- SnSi3 in Fmm2, (001)-plane biaxial strain: +0.5%: GFN1-xTB (tight binding) volume 25.6 Å³/atom